Calculated properties

[DFT (r2SCAN)] Ba3Cd4Ge2 in C2/m: average distance from the Cd site to its 3 nearest neighbors = 2.833 Å